{"compound": "SrZrO3 perovskite with 2 H_i and 1 V_Sr per 8 f.u.", "system": "lowest-energy configuration found, zero stress, space group Pm, pseudocubic axes a ≤ b ≤ c, single-domain response at 0 K and constant strain", "method": "LDA", "remark": "the same calculation in r2SCAN+rVV10 missed its lab check; the cell is polar, so this may be a frozen ferroelectric's response", "mean static permittivity": 30.8, "static permittivity along a": 30.8, "static permittivity along b": 32.7, "static permittivity along c": 28.8}
{"compound": "substrate-free cubic CeO2 film (Fm-3m fluorite phase, (111) orientation, 6 cation layers)", "system": "1×2 cell, bare, 2 La and 1 V_O per 102 Å² cell with La substituted for Ce, dopants in the outermost cation layer", "method": "r2SCAN+rVV10", "remark": "not checked against measurements; the k-mesh can miss a band edge", "ionisation energy (face near the dopants) [eV]": 6.34, "ionisation energy (far face) [eV]": 6.54, "electron affinity (face near the dopants) [eV]": 4.29, "electron affinity (far face) [eV]": 4.49, "calculated band gap (counting any surface states) [eV]": 2.05}
{"compound": "the aqueous cleavage of the Si-P bond of SiF3-PH2 (a cluster model of phosphorus-doped silicon) by HF2⁻", "system": "3 further explicit waters, etchant at 1 mol/L, an alternative to the lowest path found, associative path", "method": "DLPNO-CCSD(T)/CBS//B3LYP-D4 plus ωB97M-V/SMD solvation", "remark": "this method missed its lab check; rough, as a constrained structure stands in for a saddle", "Gibbs energy barrier at 25 °C (largest rise from the reactants or any minimum reached first) [kJ/mol]": 61.5}
{"compound": "amorphous InZnO_x (In/Zn = 1/5)", "system": "O atom (bonded to 1 In and 3 Zn at 1.93 to 2.18 Å), pristine structure from quench run 3", "method": "r2SCAN", "remark": "such values missed their lab check; a learned potential made the glass", "quadrupole coupling C_Q of ¹⁷O [MHz]": -4.63, "field-gradient asymmetry η": 0.47}
{"compound": "W(110) (one adatom)", "system": "reaction W* + 4 CO(g) → W(CO)4(g) at the added W atom (originally bonded to 4 W), cell area 1.77 nm²", "method": "rev-vdW-DF2//r2SCAN+rVV10", "remark": "not checked against measurements", "overall reaction energy per atom removed [eV]": -1.82}
{"compound": "amorphous mixed oxide of indium, gallium and zinc in the atomic proportions 4:2:3", "system": "O atom (neighbours In at 2.11 Å (which has 5 O), In at 2.11 Å (5 O), In at 2.12 Å (5 O); 2.59 Å from the defect) at an O vacancy (charge +2; the missing O was bonded to 4 In; nearest metals In at 2.3 Å, In at 2.5 Å, In at 2.6 Å, Zn at 3.2 Å and In at 3.4 Å)", "method": "HSE06 ΔSCF on r2SCAN geometries", "remark": "not checked against measurements; a learned potential made the glass; without the cell's charged background, about 0.2 eV higher per unit of positive charge", "core-level O 1s binding-energy shift (relative to its element's mean in the defect-free film) [eV]": -0.19}
{"compound": "alpha-Al2O3", "space_group": "R-3c", "system": "Mg on Al's site next to Y on Al's site, charge +2, spin 3/2, about C1 symmetry, nucleus: O with 4 Al at 1.88 to 2.06 Å, 2.43 Å from the atom with the most spin", "method": "HSE06", "principal ¹⁷O hyperfine value (smallest in size) [MHz]": 1.96, "principal ¹⁷O hyperfine value (middle in size) [MHz]": 2.12, "principal ¹⁷O hyperfine value (largest in size) [MHz]": -30.2, "core-polarization part of the isotropic ¹⁷O hyperfine coupling [MHz]": 8.96}
{"compound": "sulfur-doped SnO2 (P42/mnm) with [S_O] = 5.7×10²⁰ cm⁻³ (1.04% of that sublattice)", "system": "neutral dopants in periodic images, cell of undoped host at r2SCAN, Cs, no SOC", "method": "LAK on r2SCAN geometries", "remark": "not checked against measurements; another form is close in energy, and other methods may prefer it; other states lie between the host-like edges", "calculated gap between the doped cell's filled and empty bands (at the sampled k-points) [eV]": 1.922}